Computed values

## In4Se3 [Pnnm, orthorhombic]
AMSET without the carriers' screening of phonons (r2SCAN's bands fitted to HSE06's, with spin-orbit coupling) results
POP share of the total electron scattering rate at 600 K (pure crystal): 97 %
ratio of the maximum n-type power factor along the best axis to the worst-axis power factor at the same carrier concentration (AMSET, 600 K): 1.8
maximum n-type power factor along the best axis at 600 K (AMSET): 13.1 μW/(cm K²)
σ (AMSET, ne = 10¹⁹ cm⁻³, T = 600 K): 165 S/cm
μn from AMSET at 600 K and 10¹⁹ electrons/cm³: 103 cm²/(V s)

## Al2SiTe [I-42d, tetragonal]
AMSET without the carriers' screening of phonons (r2SCAN's bands fitted to HSE06's, with spin-orbit coupling) results
POP share of the total electron scattering rate at 600 K (pure crystal): 89 %
ratio of the maximum n-type power factor along the best axis to the worst-axis power factor at the same carrier concentration (AMSET, 600 K): 2.1
maximum n-type power factor along the best axis at 600 K (AMSET): 32.8 μW/(cm K²)
σ (AMSET, ne = 10¹⁹ cm⁻³, T = 600 K): 90 S/cm
μn from AMSET at 600 K and 10¹⁹ electrons/cm³: 56 cm²/(V s)

## MgAs2 [I4_122, tetragonal]
AMSET without the carriers' screening of phonons (r2SCAN's bands fitted to HSE06's, with spin-orbit coupling) results
POP share of the total electron scattering rate at 600 K (pure crystal): 99 %
ratio of the maximum n-type power factor along the best axis to the worst-axis power factor at the same carrier concentration (AMSET, 600 K): 1.8
maximum n-type power factor along the best axis at 600 K (AMSET): 10.6 μW/(cm K²)
σ (AMSET, ne = 10¹⁹ cm⁻³, T = 600 K): 213 S/cm
μn from AMSET at 600 K and 10¹⁹ electrons/cm³: 133 cm²/(V s)

## LaRhTeO6 [P-31c]
AMSET without the carriers' screening of phonons (r2SCAN's bands fitted to HSE06's, with spin-orbit coupling) results
POP share of the total electron scattering rate at 600 K (pure crystal): 88 %
ratio of the maximum n-type power factor along the best axis to the worst-axis power factor at the same carrier concentration (AMSET, 600 K): 3.0
maximum n-type power factor along the best axis at 600 K (AMSET): 3.3 μW/(cm K²)
σ (AMSET, ne = 10¹⁹ cm⁻³, T = 600 K): 1 S/cm
μn from AMSET at 600 K and 10¹⁹ electrons/cm³: 1 cm²/(V s)

## ZnGa2S4 [P-42m, tetragonal]
AMSET without the carriers' screening of phonons (r2SCAN's bands fitted to HSE06's, with spin-orbit coupling) results
POP share of the total electron scattering rate at 600 K (pure crystal): 96 %
ratio of the maximum n-type power factor along the best axis to the worst-axis power factor at the same carrier concentration (AMSET, 600 K): 1.1
maximum n-type power factor along the best axis at 600 K (AMSET): 3.9 μW/(cm K²)
σ (AMSET, ne = 10¹⁹ cm⁻³, T = 600 K): 68 S/cm
μn from AMSET at 600 K and 10¹⁹ electrons/cm³: 42 cm²/(V s)

## chalcopyrite CuAlTe2, temperature: 600, carriers: electrons, doping: 19
r²SCAN results
POP share of the total electron scattering rate at 600 K (pure crystal): 85 %
polar optical phonon scattering rate of electrons in the pure crystal at 600 K: 33.1 per ps
conduction-band deformation potential: 6.0 eV
electronic contribution to the dielectric constant as entered in AMSET: 8.6
low-frequency dielectric constant used as input to AMSET: 10.1
effective PO phonon energy ħω_PO: 35 meV

## RbInTe2 [I4/mcm]
AMSET without the carriers' screening of phonons (r2SCAN's bands fitted to HSE06's, with spin-orbit coupling) results
POP share of the total electron scattering rate at 600 K (pure crystal): 99 %
ratio of the maximum n-type power factor along the best axis to the worst-axis power factor at the same carrier concentration (AMSET, 600 K): 2.4
maximum n-type power factor along the best axis at 600 K (AMSET): 13.0 μW/(cm K²)
σ (AMSET, ne = 10¹⁹ cm⁻³, T = 600 K): 46 S/cm
μn from AMSET at 600 K and 10¹⁹ electrons/cm³: 29 cm²/(V s)

## AgHg2AlS4 [I-4, tetragonal]
AMSET without the carriers' screening of phonons (r2SCAN's bands fitted to HSE06's, with spin-orbit coupling) results
POP share of the total electron scattering rate at 600 K (pure crystal): 97 %
ratio of the maximum n-type power factor along the best axis to the worst-axis power factor at the same carrier concentration (AMSET, 600 K): 1.2
maximum n-type power factor along the best axis at 600 K (AMSET): 3.0 μW/(cm K²)
σ (AMSET, ne = 10¹⁹ cm⁻³, T = 600 K): 81 S/cm
μn from AMSET at 600 K and 10¹⁹ electrons/cm³: 51 cm²/(V s)

## beta-GaO(OH) [Pmn21]
AMSET without the carriers' screening of phonons (r2SCAN's bands fitted to HSE06's, with spin-orbit coupling) results
POP share of the total electron scattering rate at 600 K (pure crystal): 92 %
ratio of the maximum n-type power factor along the best axis to the worst-axis power factor at the same carrier concentration (AMSET, 600 K): 1.2
maximum n-type power factor along the best axis at 600 K (AMSET): 1.9 μW/(cm K²)
σ (AMSET, ne = 10¹⁹ cm⁻³, T = 600 K): 34 S/cm
μn from AMSET at 600 K and 10¹⁹ electrons/cm³: 21 cm²/(V s)

## Ag2CdSiS4 [Pmn21]
AMSET without the carriers' screening of phonons (r2SCAN's bands fitted to HSE06's, with spin-orbit coupling) results
POP share of the total electron scattering rate at 600 K (pure crystal): 93 %
ratio of the maximum n-type power factor along the best axis to the worst-axis power factor at the same carrier concentration (AMSET, 600 K): 1.2
maximum n-type power factor along the best axis at 600 K (AMSET): 3.8 μW/(cm K²)
σ (AMSET, ne = 10¹⁹ cm⁻³, T = 600 K): 71 S/cm
μn from AMSET at 600 K and 10¹⁹ electrons/cm³: 44 cm²/(V s)

## MgCd2ZnSe4 [I-4, tetragonal]
AMSET without the carriers' screening of phonons (r2SCAN's bands fitted to HSE06's, with spin-orbit coupling) results
POP share of the total electron scattering rate at 600 K (pure crystal): 96 %
ratio of the maximum n-type power factor along the best axis to the worst-axis power factor at the same carrier concentration (AMSET, 600 K): 1.0
maximum n-type power factor along the best axis at 600 K (AMSET): 3.7 μW/(cm K²)
σ (AMSET, ne = 10¹⁹ cm⁻³, T = 600 K): 130 S/cm
μn from AMSET at 600 K and 10¹⁹ electrons/cm³: 81 cm²/(V s)

## ZnGaAsS [R3m, rhombohedral]
AMSET without the carriers' screening of phonons (r2SCAN's bands fitted to HSE06's, with spin-orbit coupling) results
POP share of the total electron scattering rate at 600 K (pure crystal): 96 %
ratio of the maximum n-type power factor along the best axis to the worst-axis power factor at the same carrier concentration (AMSET, 600 K): 1.2
maximum n-type power factor along the best axis at 600 K (AMSET): 6.6 μW/(cm K²)
σ (AMSET, ne = 10¹⁹ cm⁻³, T = 600 K): 236 S/cm
μn from AMSET at 600 K and 10¹⁹ electrons/cm³: 147 cm²/(V s)